Computed values

Compound & Symmetry & System & Functional & Remark & Result \\
\hline
AlCu & - & film with its surfaces parallel to the (11$\bar{2}$0) planes, about 10 Å thick & PBEsol & - & electronic DOS in a window of about ±0.2 eV centered on the Fermi energy 0.292 states/eV per atom \\
TaMoN$_2$ & #164 & neutral Ta-on-Mo antisite defect, 36-atom cell & PBEsol & - & electronic DOS in a window of about ±0.4 eV centered on the Fermi energy 0.358 states/eV per atom \\
NbP (niobium phosphide) & #109 & (110) facet, 10.6 Å film & WC & doubtful: it includes the strain energy of another functional's geometry & specific surface energy 2.5 J/m² \\
tetragonal hafnium oxide (100) & - & 5.3 Å film & LDA & - & E$_{vac}$ − E$_{VBM}$ 5.0 eV \\
beta-NiMn (110) & - & 16.3 Å film & PBEsol & - & electronic DOS in a window of about ±0.2 eV centered on the Fermi energy 0.702 states/eV per atom; spin polarization P close to the Fermi level -38.93 %; largest single-site spin moment (m$_{max}$) 3.576 μB \\
G-phase MnAl$_{12}$ (001) & - & 3.7 Å film & MACE-MPA-0 (machine-learned potential) & - & specific surface energy 1.1 J/m² \\
In3AlGa2P3As3 & Cm & (010) surface, 18.3 Å film & r²SCAN+D3(BJ) & - & E$_{vac}$ − E$_{CBM}$ 4.0 eV \\
AlGaAs2 & Cm & neutral As vacancy (site 4 of 4), 36-atom cell & LDA & doubtful & net spin magnetic moment per cell 0.460 μB; largest single-site spin moment (m$_{max}$) 0.048 μB \\